{"formula": "gas-phase dissociation APTES → CH3CH2OSi(OCH2CH3)CH2CH2CH2NH2 + OEt", "case": "parent molecule: (3-aminopropyl)triethoxysilane", "xc": "PBE0-D3(BJ)//ωB97X-D3(BJ)", "remark": "not checked against measurements; a structure keeps a stray imaginary mode", "bond cleavage energy at 0 K [eV]": 4.81}
{"formula": "gaseous SiHMe(OEt)2", "case": "name: diethoxy(methyl)silane (DEMS)", "xc": "ωB97M-V without VV10//ωB97X-D3(BJ)", "remark": "not checked against measurements", "static electronic polarizability (α_xx + α_yy + α_zz)/3 [Å³]": 14.3}
{"formula": "MeSH adsorbed on hydroxylated monoclinic ZrO2(-111), with 4.5 bridging OH per nm²", "case": "molecular adsorption, coverage 0.75 nm⁻²", "xc": "rev-vdW-DF2//r²SCAN+rVV10", "remark": "not checked against measurements; at best metastable, as a reacted form is lower in r2SCAN+rVV10", "adsorption energy, negative when adsorption is favourable [eV]": -0.78}
{"formula": "bimolecular surface step on Al/Co-terminated CoAl(110) that takes Co(tmeda)Cl2* + Al(CH3)2Cl* to Co(tmeda)Cl* + Al(CH3)2Cl2*", "case": "tmeda: tetramethylethylenediamine", "xc": "rev-vdW-DF2", "remark": "this method puts whole depositions too far uphill; a bond is so stretched that an adsorbate may be little more than its pieces; a pose with a barely broken bond is lower", "energy change of the surface reaction, each species adsorbed on its own [eV]": -1.09}
{"formula": "clean (100) surface of Si0.5Ge0.5 with p(2×2) ordering of buckled dimers", "case": "SiH3Cl adsorbed, lateral cell area: 1.22 nm²", "xc": "HSE06-D3(BJ)//r²SCAN+rVV10", "remark": "not checked against measurements; one random arrangement of the alloy", "energy of molecular adsorption, with negative values meaning bound [eV]": -0.60}
{"formula": "HCOOH on Mo(321)", "xc": "detailed balance with unit sticking on r²SCAN+rVV10//rev-vdW-DF2", "remark": "the same calculation in rev-vdW-DF2 missed its lab check on binding energies", "log10(k_des/s⁻¹) at 200 °C": -4.2, "log10(k_des/s⁻¹) at 300 °C": -0.5, "log10(k_des/s⁻¹) at 400 °C": 2.1}
{"formula": "an extra Cu atom in amorphous Si4O5N2", "case": "charge +1, mean over cells", "xc": "r²SCAN+rVV10 on r²SCAN geometries", "remark": "not checked against measurements; a learned potential made the glass", "activation barrier for moving 10 Å from the ground-state site [eV]": 1.81}
{"formula": "amorphous In-Ga-Zn oxide (In:Ga:Zn = 5:1:3)", "case": "O atom (bonded to 2 In, 1 Ga and 1 Zn at 1.90 to 2.23 Å), defect-free, quenched sample 4", "xc": "r²SCAN", "remark": "such values missed their lab check; a learned potential made the glass", "¹⁷O NMR quadrupolar coupling parameter C_Q [MHz]": 2.14, "η (EFG)": 0.69}